Calculated properties

Crystal	Symmetry	Case	Functional	Result
tetrasodium silicate	C2/c, no. 15	start: r²SCAN	G0W0 from r2SCAN	lowest direct r2SCAN+G0W0 bandgap 6.64 eV; ΔEg (direct minus fundamental, G0W0 from r²SCAN) 0.09 eV
O₃SY₂Zn	P6₃mc, no. 186	-	hybrid DFT (HSE06)	computed band gap 4.68 eV